Calculated properties

amorphous Al$_2$O$_3$ with 7.2 OH per 100 Å² of surface, reaction C6H5S* + H* → PhSH at a full inhibitor layer of benzenethiol (bound by PhSH + OH* → C6H5S* + H2O; 2.7 per nm²), supercell area of 1.11 nm²
functional: r²SCAN+rVV10
remark: one patch of a glass that a learned potential made; the reference surface relaxed to a lower form; the slab has a lower form
H–S separation at the saddle point for the bond that forms: 1.61 Å
d$_{TS}$(O–H) of the bond cleaved in the reaction: 1.28 Å
d$_{TS}$(S–Al) of the bond cleaved in the reaction: 2.73 Å
lower limit on the imaginary-mode wavenumber at the TS: 891 cm^-1
ZPE correction to E$_a$: -0.15 eV